Within PBEsol, Bi_Ti in HfGa2-type TiAl2 (1 in 8) is found to have a density of states within about 0.4 eV of the Fermi level of 0.533 states/eV per atom.
Within rVV10, a neutral S-on-W antisite in Ta2WMoS8 (P3m1) (48-atom cell) is found to have a density of states within about 0.4 eV of the Fermi level of 0.434 states/eV per atom.